Calculated properties

| Crystal | Symmetry | System | Theory | Result |
|---|---|---|---|---|
| MgCdScN | #10 | - | hybrid DFT (HSE06) | density of states within about 0.4 eV of the Fermi level 0.365 states/eV per atom |
| CoRu<sub>2</sub>Fe | #123 | - | BLYP+SOC | calculated band gap 0.00 eV |
| Ag<sub>3</sub>Ni | #123 | - | PET-OMat-S (machine-learned potential) | lowest optical phonon at the zone centre (negative if imaginary) 88.11 cm⁻¹ |
| TiMoNiSi<sub>3</sub> | #38 | - | DFT-PBEsol | density of states within about 0.2 eV of the Fermi level 0.726 states/eV per atom |
| Mn2NiSn3 | Cmmm | - | DFT-PBEsol | longitudinal speed of sound in a polycrystal 4.743 km/s; transverse speed of sound in a polycrystal 2.529 km/s; elastic Debye temperature 323.6 K |
| AuCu<sub>2</sub>GeTe<sub>4</sub> | #121 | - | DFT (LDA) | density of states within about 0.2 eV of the Fermi level 0.469 states/eV per atom |
| KHCl<sub>2</sub> | #166 | - | r2SCAN+rVV10 | mean electron mass 0.51 m_e |
| VSTe | I212121 | on the lattice of SnSTe | DFT-PBEsol | net moment 0.33 μB/atom |